{"formula": "an N dangling bond (backed by two Si) near the interface of Si3N4 on the polar faces of Al0.25Ga0.75N", "case": "2.6 Å into the amorphous Si3N4 from interface 2, the N face, (000-1), of Al0.25Ga0.75N against Si3N4", "xc": "HSE06", "remark": "one site in one model; shallow levels aren't counted", "equilibrium charge state with EF = E_VBM of Al₀.₂₅Ga₀.₇₅N [e]": 1, "stable charge state for the Fermi level at the Al₀.₂₅Ga₀.₇₅N conduction band minimum [e]": -1}
{"formula": "an Al vacancy near the interface of SiO2 on the polar faces of Al0.25Ga0.75N", "case": "3.1 Å into the Al0.25Ga0.75N from interface 1, the metal face, (0001), of Al0.25Ga0.75N against SiO2, at a site bonded to 4 N", "xc": "HSE06", "remark": "one site in one model; shallow levels aren't counted; the defect moves or rebonds away from this site; includes a wider rearrangement of the stack", "equilibrium charge state with EF = E_VBM of Al₀.₂₅Ga₀.₇₅N [e]": 4, "stable charge state for the Fermi level at the Al₀.₂₅Ga₀.₇₅N conduction band minimum [e]": -3}